With rev-vdW-DF2, we obtain for the P_{S} defect (site 3 of 4) in TaMo₃S₈ (space group P6̄m2) (substituted fraction x = 1/24) a density of states within about 0.4 eV of the Fermi level of 0.293 states/eV per atom.

With SevenNet-l3i5 (machine-learned potential), we obtain for the V_{Hf}⁰ defect (site 1 of 3) in ordered Hf₀.₇₅Zr₀.₂₅O₂ (space group P1) (24-atom supercell, referenced to the pure elements) a defect formation energy of 15.99 eV.

With DFT (PBEsol), we obtain for the (110) surface of rutile TiO₂ (space group P4₂/mnm) (6.5 Å thick film) an electron affinity of 5.17 eV. Experiment gives TiO2 (rutile, P42/mnm) an electron affinity of 4 eV (single crystal, vacuum-reduced n-type, derived using Au work function 4.9 eV, Au Schottky barrier height).

Calculations on the (010) surface of PtNiSi₂ (space group Pmc2₁) (11.6 Å thick film) with DFT (PBE) yield a density of states within about 0.2 eV of the Fermi level of 0.488 states/eV per atom.

Calculations on the N_{S} defect in MgSn₂SSe₂ (space group P3̄m1) (substituted fraction x = 1/4) with SevenNet-l3i5 (machine-learned potential) yield a substitution energy of 2.23 eV.

With DFT (PBEsol), we obtain for TiVO₄ (space group Cmmm) an energy of formation of -2.77 eV/atom.

Calculations on a neutral Cu interstitial in CaCN2 (space group R-3m) (52-atom cell) with DFT (PBE) yield a computed widest gap near the Fermi level of 1.994 eV and a computed gap between filled and empty levels of 0.182 eV.

With DFT (PBE), we obtain for the V_{Se}⁰ defect (next to 3 W) in WSnS₂Se₂ (space group P3m1) (cell size N_atoms = 24) a density of states within about 0.4 eV of the Fermi level of 0.378 states/eV per atom.

With DFT-LDA, we obtain for the Zn_{Al} defect in TiNbAlC (space group P3̄m1) (dopant: Zn, 25%) a density of states within about 0.4 eV of the Fermi level of 0.410 states/eV per atom.

Calculations on BaAu₅ (space group P6/mmm) with DFT-LDA yield a density of states within about 0.4 eV of the Fermi level of 0.384 states/eV per atom.

With DFT-LDA, we obtain for rutile MoO₂ (space group P4₂/mnm) a density of states within about 0.2 eV of the Fermi level of 1.143 states/eV per atom and a largest spin moment on one atom of 0.002 μB.

With revPBE, we obtain for the (101̄0) surface of CsNiCl3-type CsCdBr₃ (13.7 Å thick film) an ionization energy of 5.66 eV.

Calculations on the (001) surface of rock-salt TiN (space group Fm-3m) (16.8 Å film) with DFT (PBEsol) yield a work function of 3.00 eV. In the lab, TiN (Fm-3m) shows a work function of 3.74 eV.

With rVV10, we obtain for the (010) surface of ordered Sc₀.₈In₀.₂N (space group Immm) (4.6 Å thick film) an ionization energy of 4.09 eV.

With HSE06@PBE, we obtain for the (100) surface of beta-Ga₂O₃ (space group C2/m) (12.1 Å thick film) an ionization energy of 8.40 eV.

Calculations on the (101̄0) surface of Cd₃Hg₃S₃TeSe₂ (space group P31m) (6.4 Å thick film) with DFT (PBEsol) yield a mean distance to the nearest neighbour of 2.516 Å, a distance between the film's outermost nuclei of 4.694 Å and a shortest distance between two atoms of 2.442 Å.

With HSE06@PBE, we obtain for a 2D form of 2H-WTe₂ (space group P6₃/mmc) (4L) a computed smallest direct gap of 1.539 eV.

With DFT (PBE), we obtain for ordered In₀.₂₅Al₀.₇₅Sb (space group Pmm2) a density of 4.477 g/cm³, a mean distance to the nearest neighbour of 2.716 Å, a lattice constant a of 4.476 Å, a lattice constant b of 8.956 Å, a lattice constant c of 6.318 Å and a mean distance from Al to its 4 nearest neighbours of 2.707 Å.

Calculations on the (112̄0) surface of GeSi₃C₃Sn (space group P3m1) (5.0 Å thick film) with r2SCAN meta-GGA yield a work function of 4.69 eV.

With DFT (PBE), we obtain for the V_{O}⁰ defect in MgCr₂O₄ (space group I4₁/amd) (28-atom supercell, referenced to the pure elements) (remark: doubtful: it includes the strain energy of another functional's geometry) a defect formation energy of 5.03 eV.

Calculations on the W_{Re} defect (site 2 of 4) in MoRe₂Se₄ (space group P1) (substituted fraction x = 1/8) with r2SCAN meta-GGA yield a computed widest gap near the Fermi level of 1.137 eV and a computed gap between filled and empty levels of 0.000 eV.

With DFT (PBEsol), we obtain for ordered AgCl₀.₆Br₀.₄ (space group Immm) a mean electron mass of 0.22 m_e.

Calculations on the (100) surface of YRh₂Si₂ (space group I4/mmm) (4.0 Å thick film) with DFT-LDA (remark: doubtful: it includes the strain energy of another functional's geometry) yield a surface energy of 2.30 J/m2.

With DFT (PBE), we obtain for In substituting for Mo in TiMoN2 (space group P63/mmc) (1 in 8) a density of states within about 0.4 eV of the Fermi level of 0.536 states/eV per atom.